reaction Rh(CH2CHCHCH)(Cp)* → Rh(Cp)* + CH2CHCHCH* on Rh(100)
functional: harmonic transition-state theory on RPBE//rev-vdW-DF2
remark: the barrier may be too low, as DFT didn't follow the whole path
log10 of the reverse rate constant in s⁻¹ at 300 °C, per site at unit coverages: -0.6